Computed values

compound & symmetry & theory & result \\
\hline
InCeSiS$_4$ & P$\bar{1}$, triclinic & HSE06 hybrid DFT & calculated E$_g$ (direct) 2.72 eV \\
PuInMnCl$_6$ & P$\bar{3}$1c, trigonal & r2SCAN+U & calculated E$_g$ (direct) 2.01 eV; calculated fundamental gap including spin–orbit effects 1.84 eV \\
InSrNaF$_6$ & P$\bar{3}$1c, trigonal & r2SCAN meta-GGA & calculated E$_g$ (direct) 6.42 eV \\
FeP2TeO8 & P-1 & HSE06 hybrid DFT & calculated E$_g$ (direct) 3.10 eV; calculated fundamental gap including spin–orbit effects 3.03 eV \\